Calculated properties

* 4H-SiC, substitutional vanadium on the Si site next to substitutional Ga on the Si site, at the h site of Si and the k site of Si, spin moment 0 μB in charge state 0 and 1 μB in charge state -1: HISS (remark: such values missed their lab check) emission width at 0 K (electron capture at charge 0) 0.45 eV, emission width at 0 K (hole capture at charge -1) 0.43 eV
* monoclinic HfO₂ [#14], substitutional Ti on the Hf site next to substitutional F on the O site, O site, CN = 3 (Hf), d_avg = 2.08 Å, M = 0 μB (q = +1), 1 μB (q = 0), metastable at q = 0: DFT-r2SCAN (remark: such values missed their lab check) emission width at 0 K (electron capture at charge +1) 0.54 eV
* MgO, substitutional Pd on the Mg site, total magnetic moment 1 μB for q = -1 and 0 μB for q = -2: HISS (remark: such values missed their lab check) emission width at 0 K (hole capture at charge -2) 0.64 eV
* monoclinic ZrO₂ [#14], substitutional As on the O site, O site, CN = 3 (Zr), d_avg = 2.09 Å, M = 0 μB (q = +5), 1 μB (q = +4), metastable at q = +4: DD-r2SCAN (remark: it has rearranged away from the named sites; one charge is never the lowest (negative U); the host also self-traps holes; such values missed their lab check) emission width at 0 K (hole capture at charge +4) 0.53 eV
* diamond (C), NV center, total magnetic moment 0 μB for q = +1 and 1 μB for q = 0: DD-r2SCAN (remark: may be a broken-symmetry spin state; such values missed their lab check) emission width at 0 K (electron capture at charge +1) 0.26 eV, emission width at 0 K (hole capture at charge 0) 0.22 eV
* diamond cubic Si [Fd-3m], Te on Si's site next to Te on Si's site, net spin 0 μB at charge +2 and 1 μB at charge +1: DFT-r2SCAN (remark: it has rearranged away from the named sites; depends on the cell's size; such values missed their lab check) emission width at 0 K (electron capture at charge +2) 0.04 eV, emission width at 0 K (hole capture at charge +1) 0.05 eV
* α-Al₂O₃ [#167], interstitial Ta, N↑ − N↓ equivalent to 0 μB at q = +3 and 1 μB at q = +2, higher-lying local minimum at q = +2: DFT-r2SCAN (remark: one charge is never the lowest (negative U); it has rearranged away from the named sites; such values missed their lab check) emission width at 0 K (electron capture at charge +3) 0.65 eV, emission width at 0 K (hole capture at charge +2) 0.68 eV
* AlN, native N interstitial, total magnetic moment 1 μB for q = 0 and 0 μB for q = -1: DFT-HSE06 (remark: such values missed their lab check) emission width at 0 K (hole capture at charge -1) 0.51 eV
* alpha-quartz SiO₂, interstitial K next to substitutional C on the O site, total magnetic moment 1 μB for q = 0 and 0 μB for q = -1: DFT-HSE06 (remark: such values missed their lab check) emission width at 0 K (electron capture at charge 0) 0.69 eV, emission width at 0 K (hole capture at charge -1) 0.69 eV
* β-Si₃N₄ [#176], Si antisite on the N site next to substitutional Al on the Si site, N site, CN = 3 (Si), d_avg = 1.73 Å, M = 1 μB (q = +3), 0 μB (q = +2), metastable at q = +3: HISS (remark: it has rearranged away from the named sites; one charge is never the lowest (negative U); such values missed their lab check) emission width at 0 K (electron capture at charge +3) 0.65 eV
* rutile TiO2 [P42/mnm], Au on Ti's site, net spin 1 μB at charge 0 and 0 μB at charge -1, in a metastable form at charge 0 and -1: HISS (remark: one charge is never the lowest (negative U); depends on the cell's size; a lower state was found; such values missed their lab check) emission width at 0 K (electron capture at charge 0) 0.59 eV
* BN [#216], substitutional Cu on the B site, total magnetic moment 1 μB for q = -1 and 0 μB for q = -2: DD-r2SCAN (remark: such values missed their lab check) emission width at 0 K (electron capture at charge -1) 0.57 eV, emission width at 0 K (hole capture at charge -2) 0.57 eV
* GaP, interstitial H, N↑ − N↓ equivalent to 1 μB at q = 0 and 0 μB at q = -1, higher-lying local minimum at q = -1: HISS (remark: one charge is never the lowest (negative U); such values missed their lab check) emission width at 0 K (electron capture at charge 0) 0.18 eV, emission width at 0 K (hole capture at charge -1) 0.19 eV
* hexagonal La2O3 [P-3m1], Cr on La's site, net spin 5 μB at charge -2 and 4 μB at charge -3: DFT-HSE06 (remark: one charge is never the lowest (negative U); the spin is unsure; it has rearranged away from the named sites; the host also self-traps holes; such values missed their lab check) emission width at 0 K (hole capture at charge -3) 0.37 eV
* cassiterite (SnO₂), substitutional vanadium on the Sn site, total magnetic moment 0 μB for q = +1 and 1 μB for q = 0: HISS (remark: such values missed their lab check) emission width at 0 K (electron capture at charge +1) 0.59 eV
* c-In₂O₃, substitutional Ir on the In site, 6-coordinate In site, mean In–O bond length 2.18 Å, spin-only moments 3 μB (charge +3) and 2 μB (charge +2): DD-r2SCAN (remark: such values missed their lab check) emission width at 0 K (electron capture at charge +3) 0.41 eV
* hafnon (HfSiO₄), substitutional vanadium on the Hf site, total magnetic moment 2 μB for q = -1 and 3 μB for q = -2: DFT-r2SCAN (remark: such values missed their lab check) emission width at 0 K (hole capture at charge -2) 0.53 eV
* cubic Y₂O₃, substitutional N on the O site, total magnetic moment 1 μB for q = +2 and 0 μB for q = +1: DD-r2SCAN (remark: one charge is never the lowest (negative U); the spin is unsure; such values missed their lab check) emission width at 0 K (electron capture at charge +2) 0.60 eV
* InP, substitutional Pd on the In site, total magnetic moment 2 μB for q = +1 and 3 μB for q = 0: DD-r2SCAN (remark: the same atoms are lower as another defect; the spin is unsure; such values missed their lab check) emission width at 0 K (electron capture at charge +1) 0.12 eV
* cubic BAs, substitutional Cu on the B site, total magnetic moment 2 μB for q = 0 and 1 μB for q = -1: HISS (remark: the spin is unsure; such values missed their lab check) emission width at 0 K (electron capture at charge 0) 0.08 eV, emission width at 0 K (hole capture at charge -1) 0.09 eV
* GaN, substitutional Mn on the Ga site next to substitutional Ge on the Ga site, total magnetic moment 3 μB for q = +2 and 4 μB for q = +1: HISS (remark: the pair isn't bound at some charges; such values missed their lab check) emission width at 0 K (electron capture at charge +2) 0.52 eV